Simulation summary

Sr2LaTe3(11-20) surface [#164], 9.2-Å-thick slab by MVS -> work function Φ 2.61 eV
Zr3ZnN [Cmcm], (110) surface, 9.5 Å film by HSEsol -> work function Φ 3.23 eV
β-Nb2C(11-20) surface, 10.8-Å-thick slab by HISS -> work function Φ 3.24 eV
Nb4BSi(101) surface [#124], 5.7-Å-thick slab by HSE06 -> work function Φ 3.57 eV
Mg2Ni3P(10-10) surface [#194], 8.5-Å-thick slab by PBEsol -> work function Φ 4.10 eV
RuNiSi, slab cut parallel to the (001) plane, about 10 Å thick, orientation given in the ordered crystal's axes, with palladium in place of the outermost nickel by r2SCAN -> work function Φ 4.59 eV
L12 MnPd3(111) surface, 11.1-Å-thick slab by HSE06 -> work function Φ 4.67 eV
SrGaSb [Pnma], (110) surface, 8.3 Å film by r2SCAN -> work function Φ 3.39 eV
AuAg5(10-10) surface [#189], 4.3-Å-thick slab by PBEsol (remark: doubtful) -> work function Φ 4.59 eV
Sr2TcO4, slab cut parallel to the (001) plane, approximately 13 Å thick, with Pb on the outermost Sr sites by PBEsol -> work function Φ 2.71 eV
CrRh4 [I4/m], (110) surface, 12.6 Å film by PBEsol -> work function Φ 4.68 eV
AuCu2Zn(110) surface [#47], 8.7-Å-thick slab by r2SCAN -> work function Φ 4.88 eV
ZnAl [P4/mmm], (110) surface, 6.0 Å film by SOGGA -> work function Φ 4.45 eV
PtIn2(101) surface [#140], 6.4-Å-thick slab by r2SCAN -> work function Φ 4.38 eV
MgScPt [Pnma], (001) surface, 16.5 Å film by LDA -> work function Φ 3.59 eV
ScSnO2(11-20) surface [#166], 4.8-Å-thick slab by PBEsol (remark: doubtful) -> work function Φ 3.92 eV